At the r2SCAN ΔSCF on r2SCAN+rVV10 geometries level, a C atom (bonded to 2 H and 2 C) of intact adsorbed EtCOOH on clean Rh(111) surface (coverage 1.01 per nm²) (remark: not checked against measurements) shows an initial-state part of the C 1s shift (relative to C bonded to 2 H and 2 C in gaseous EtCOOH, after adding the adsorbate-free surface's work function) of 1.15 eV. According to r2SCAN ΔSCF on r2SCAN+rVV10 geometries, a C atom (in C5H9N2, which has no bond to the surface; bonded to 3 H and N; one of 2 alike) of reacted 1,3-dimethylimidazol-2-ylidene (turned into C5H9N2 (with H from the slab, with no bond to the surface)) on fully oxygen-covered TiN(111), with the O adatoms extending the N sublattice and a third of them carrying H (coverage 1.08 per nm²) (remark: not checked against measurements; an idealized termination; other products may be lower) has an initial-state part of the C 1s shift (relative to C bonded to 3 H and N in gaseous IMe, after adding the adsorbate-free surface's work function) of 1.61 eV. At the r2SCAN ΔSCF on r2SCAN+rVV10 geometries level, a C atom (in C4H10AlO; bonded to 3 H and C; one of 2 alike) of reacted AlMe2(OiPr) (split into C4H10AlO (on Co and Si) and CH3 (on Si)) on uncovered (111) face of CoSi$_2$ with a terminal silicon–cobalt–silicon trilayer (coverage 0.91 per nm²) (remark: not checked against measurements; other products may be lower) shows an initial-state part of the C 1s shift (relative to C bonded to 3 H and C in gaseous AlMe2(OiPr), after adding the adsorbate-free surface's work function) of 1.70 eV. According to r2SCAN ΔSCF on r2SCAN+rVV10 geometries, a C atom (in CH3Zn; bonded to 3 H and Zn) of reacted ZnMe2 (split into CH3Zn (on Si) and CH3 (on Si)) on dimerized Si(100) (2×1) with a monolayer of H, one on each dimer atom (coverage 0.85 per nm²) (remark: not checked against measurements; other products may be lower) has an initial-state part of the C 1s shift (relative to C bonded to 3 H and Zn in gaseous ZnMe2) of 0.51 eV. According to r2SCAN ΔSCF on r2SCAN+rVV10 geometries, a C atom (bonded to 3 H and N; one of 4 alike) of intact adsorbed SiMe2(NMe2)2 on clean Cu(111) surface (coverage 1.14 per nm²) (remark: not checked against measurements) has an initial-state part of the C 1s shift (relative to C bonded to 3 H and N in gaseous SiMe2(NMe2)2, after adding the adsorbate-free surface's work function) of 1.88 eV. At the r2SCAN ΔSCF on r2SCAN+rVV10 geometries level, a C atom (in C6H16HfN2; bonded to 2 H, N and C; one of 2 alike) of the adsorbed product of the step O-H* + O-Hf(NEtMe)3* → (O)2Hf(NEtMe)2* + HNEtMe (earlier: Hf(NEtMe)4 binds at O-H and loses NEtMe as HNEtMe) on hydroxylated hexagonal La$_2$O$_3$(0001) surface at a coverage of 10.0 OH nm⁻² (coverage 0.83 per nm²) (remark: not checked against measurements; one of several forms of this termination; the surface is metastable, as it has a lower form; the product may have lower forms) shows an initial-state part of the C 1s shift (relative to C bonded to 2 H, N and C in gaseous Hf(NEtMe)4) of -0.80 eV. According to r2SCAN ΔSCF on r2SCAN+rVV10 geometries, a C atom (in C3H9Si; bonded to 3 H and Si; one of 3 alike) of the adsorbed product of the step SiMe3(NMe2) → SiMe3* + NMe2* on Ru(0001) surface with a 1/4 ML p(2×2) oxygen adlayer in hcp hollow sites (coverage 0.99 per nm²) (remark: not checked against measurements; the product may have lower forms) has an initial-state contribution to the C 1s core-level shift relative to C bonded to 3 H and Si in gas-phase SiMe3(NMe2), with the work function of the adsorbate-free surface added of 1.25 eV. At the r2SCAN ΔSCF on r2SCAN+rVV10 geometries level, a C atom (bonded to 3 H and Si; one of 2 alike) of intact adsorbed SiMe2(NMe2)2 on half-monolayer (2×1) phase of O in triply coordinated sites on Mo(110) (coverage 0.89 per nm²) (remark: not checked against measurements) shows an initial-state part of the C 1s shift (relative to C bonded to 3 H and Si in gaseous SiMe2(NMe2)2, after adding the adsorbate-free surface's work function) of 1.04 eV. According to r2SCAN ΔSCF on r2SCAN+rVV10 geometries, a C atom (bonded to 2 O and C) of intact adsorbed acetic acid on amorphous InGaZnO$_4$ with a surface OH density of 6.9 nm⁻² (coverage 0.86 per nm²) (remark: not checked against measurements; one small patch, and a learned potential made the glass; the surface is metastable, as it has a lower form) has a C 1s BE shift due to initial-state effects (ref. C bound to 2 O and C in AcOH vapour) of 0.78 eV. According to r2SCAN ΔSCF, the Mg–C complex (Mg$_{Hf}$–C$_{O}$) in monoclinic hafnium dioxide (charge +2, on the O site with 3 Hf at 2.04 to 2.14 Å, atom: C with 2 O at 1.31 to 1.34 Å, 1 Mg at 2.34 Å and 2 Hf at 2.41 to 2.61 Å, part of the defect) (remark: such values missed their lab check) has an initial-state C 1s binding-energy shift with respect to the C interstitial with charge +4 of -3.01 eV. According to r2SCAN ΔSCF, the H–C complex (H$_{i}$–C$_{Al}$) in corundum (aluminium oxide) (charge +2, atom: C with 3 O at 1.29 Å, part of the defect) (remark: such values missed their lab check) has an initial-state C 1s binding-energy shift with respect to the C_Al defect with charge +1 of 0.22 eV. According to r2SCAN ΔSCF on r2SCAN+rVV10 geometries, a C atom (in C7H5CoO2; bonded to O and Co) of reacted CoCp(CO)2 (inserted into a surface Si-O bond) on dehydrated a-SiO$_2$ (strained, exposed Si sites, 1.4 free OH nm⁻²) (coverage 0.69 per nm²) (remark: not checked against measurements; one small patch, and a learned potential made the glass; the surface is metastable, as it has a lower form; other products may be lower) has an initial-state part of the C 1s shift (relative to C bonded to O and Co in gaseous CoCp(CO)2) of 1.32 eV. At the r2SCAN ΔSCF on r2SCAN+rVV10 geometries level, a C atom (in C6H18N3Si; bonded to 3 H and N; one of 6 alike) of reacted SiH(NMe2)3 (split into C6H18N3Si (on Ru) and H (on Ru)) on bare RuAl(110) (coverage 1.00 per nm²) (remark: not checked against measurements; other products may be lower) shows an initial-state part of the C 1s shift (relative to C bonded to 3 H and N in gaseous SiH(NMe2)3, after adding the adsorbate-free surface's work function) of 1.03 eV. At the r2SCAN ΔSCF on r2SCAN+rVV10 geometries level, a C atom (in C6H15O3Si; bonded to 3 H and C; 5.3 Å above the adsorbate-free surface's top heavy atom; one of 2 alike) of reacted Si(OEt)4 (split into C6H15O3Si (on Ir and O) and C2H5O (on Ir)) on O-covered Ir(111) (0.25 ML, fcc sites, 2×2) (coverage 0.98 per nm²) (remark: not checked against measurements; other products may be lower) shows an initial-state part of the C 1s shift (relative to C bonded to 3 H and C in gaseous Si(OEt)4, after adding the adsorbate-free surface's work function) of 1.28 eV. According to r2SCAN ΔSCF on r2SCAN+rVV10 geometries, a C atom (in C6H15O3Si; bonded to 2 H, O and C; C-O 1.43 Å, C-C 1.51 Å) of reacted Si(OEt)4 (split into C6H15O3Si (on W) and C2H5O (on W)) on clean W(110) surface (coverage 0.88 per nm²) (remark: not checked against measurements; other products may be lower) has an initial-state part of the C 1s shift (relative to C bonded to 2 H, O and C in gaseous Si(OEt)4, after adding the adsorbate-free surface's work function) of 1.19 eV. At the r2SCAN ΔSCF on r2SCAN+rVV10 geometries level, a C atom (in C5HF6O2; bonded to O and 2 C; one of 2 alike) of reacted hexafluoroacetylacetone (enol) (split into C5HF6O2 (on Zr) and H (on O)) on ZrO$_2$($\bar{1}$11) (monoclinic, hydroxylated, bridging OH at 4.5 nm⁻²) (coverage 0.75 per nm²) (remark: not checked against measurements; other products may be lower) shows an initial-state part of the C 1s shift (relative to C bonded to O and 2 C in gaseous Hhfac, 1.23, 1.43 and 1.54 Å from its heavy neighbours) of -0.18 eV. According to r2SCAN ΔSCF on r2SCAN+rVV10 geometries, a C atom (bonded to 3 H and O) of intact adsorbed SiMe3(OMe) on bare NiAl(110) (coverage 1.08 per nm²) (remark: not checked against measurements) has an initial-state part of the C 1s shift (relative to C bonded to 3 H and O in gaseous SiMe3(OMe), after adding the adsorbate-free surface's work function) of 1.56 eV.